Formula; Symmetry; Method; Result
cubic KSb2; No. 227; GGA-PBEsol; lattice constant a 9.104 Å
tetragonal Ga2LiSc2; No. 127; GGA-PBE; "lattice constant a 6.872 Å; lattice constant c 4.131 Å"